We ran HSE06@PBE on cinnabar HgTe and found that its calculated direct gap Eg,dir is 0.911 eV. Experiment gives HgTe (zincblende, F-43m) a band gap of 0.0 eV (298 K, zero-gap, direct).
We ran WC on MoFeCuIn (space group P4mm) and found that its magnetic moment is 0.53 μB per atom.
When Pb3Al (space group P-6m2) is calculated with DFT-PBE, the theoretical density is 9.363 g/cm³, the mean NN distance is 3.224 Å, the lattice constant a is 3.538 Å and the Pb-site bond length averaged over the 12 nearest neighbours is 3.484 Å.
We ran DFT-PBE on CaCO3 (space group Pnma) (-1% biaxial strain in the (010) plane) and found that its maximum first-shell bond length around carbon is 1.303 Å and its strain component in the direction normal to (010) is 0.711 %.
When ordered InAl0.5Ga0.5O3 (space group R3) (-3% isotropic strain within the (0001) plane) is calculated with SevenNet-0 (machine-learned potential), the ΔE vs. the undeformed cell is 23.53 meV per atom and the average in-plane stress (σxx + σyy)/2 (tensile > 0) is -11.65 GPa.
We ran DFT-PBE on rock-salt TiC (space group Fm-3m) (remark: without LO-TO splitting) and found that its ω_max(Γ) is 512 cm⁻¹.
When HgSnNAs (space group R3m) (fixed CdSnNAs cell) is calculated with DFT-PBEsol, the mean NN distance is 2.330 Å and the Hg-site bond distance averaged over the first neighbor shell is 2.258 Å.
When Cu2OSe (space group P-4m2) is calculated with DFT (r2SCAN), the density of states within about 0.2 eV of the Fermi energy is 0.435 states/eV per atom and the Fermi velocity averaged over the Fermi surface is 4.644 10⁵ m/s.